We ran HSE06 on r2SCAN geometries on a Ga atom (neighbours O at 1.81, 1.84, 1.87 and 1.87 Å; nearest metal Zn at 2.84 Å; 4.39 Å from the defect) at an O vacancy holding one H (charge 0; as H on metal; the missing O was bonded to 1 In, 1 Ga and 1 Zn; nearest metals Ga at 2.1 Å, Zn at 2.2 Å, In at 2.2 Å, Zn at 3.3 Å and Zn at 3.5 Å) in a-In–Ga–Zn–O with cation ratio In:Ga:Zn = 1:3:6 (remark: a learned potential made the glass; it may ionize in a larger cell; this form is never the stable one in HSE06) and found that its s-orbital spin population in the atom's PAW sphere is 0.004 electrons, its atomic p spin population (PAW sphere) is 0.003 electrons and its local d spin magnetization in the PAW sphere is 0.001 electrons. When HCHO* → HCO* + H* on EtCp-precovered Ir(111) (1.9 EtCp/nm²) (surface cell area 1.61 nm²) is calculated with RPBE//rev-vdW-DF2 (remark: not checked against measurements), the reaction energy with each species adsorbed separately is -1.00 eV. We ran HSE06 on r2SCAN geometries on an In atom (bonded to 6 O at 2.12 to 2.36 Å) in amorphous In-Ga-Zn oxide (In:Ga:Zn = 2:3:1) (defect-free, quenched sample 3) (remark: such values missed their lab check, which had only other elements; a learned potential made the glass) and found that its ¹¹⁵In NQCC (C_Q) is 235 MHz. We ran DD-PBE0 on HSE06 geometries on Ru on Zr's site in monoclinic ZrO2 (P21/c) (charge -1, spin 1/2, about C1 symmetry, nucleus: Zr with 7 O at 2.05 to 2.29 Å, 3.33 Å from the atom with the most spin) (remark: hardly checked against measurements for such a metal; the isotropic part lacks core polarization) and found that its anisotropic component (A∥ − A_iso)/2 of the ⁹¹Zr hyperfine tensor is -0.73 MHz.